DFT results

At the RPBE//r2SCAN+rVV10 level, the reaction Me* → CH2* + H* (ligand's decomposition on a metal; following CH4 → Me* + H) on bare Ir(111) surface (1.02 nm² surface cell) shows an activation barrier of 0.50 eV and a reverse barrier of 0.31 eV. According to transition-state theory on ωB97M-V//r2SCAN+rVV10, the etch step PF3(g) → F (on 1 Ti) + PF2 (on 1 O and 1 Ti) (PF3 breaking its P-F bond) on uncovered (110) surface of TiO2 in the rutile structure (1.15 nm² surface cell) (remark: not checked against measurements; sensitive to the slab's thickness) has a log10 of the rate of crossing the barrier in s⁻¹ (from the gas at 1 Torr, per free site, 25 °C) of -5.4, a log10 of the rate of crossing the barrier in s⁻¹ (from the gas at 1 Torr, per free site, 250 °C) of -2.6, a log10 of the rate of crossing the barrier in s⁻¹ (from the gas at 1 Torr, per free site, 600 °C) of -0.9, a log10 of the rate constant of crossing the barrier in s⁻¹ (from the adsorbed state, 25 °C) of -4.8, a log10 of the rate constant of crossing the barrier in s⁻¹ (from the adsorbed state, 250 °C) of 2.5 and a log10 of the rate constant of crossing the barrier in s⁻¹ (from the adsorbed state, 600 °C) of 6.4. According to r²SCAN, interstitial Zn in diamond-cubic Ge (Fd-3m) (at the measured lattice, charge +2, atom: Zn with 10 Ge at 2.56 to 2.88 Å, part of the defect) has a Bader charge of Zn (ground state) of 0.58 e. According to r2SCAN+rVV10//rev-vdW-DF2, dissociation of adsorbed RuF5 into RuF4* and F* on Al-terminated RuAl(100) (remark: the same calculation in rev-vdW-DF2 missed its lab check; it probably has a faster way to split) has an activation barrier from the adsorbed reactant of 0.72 eV and an energy of the transition state relative to the gas-phase reactant of -8.49 eV.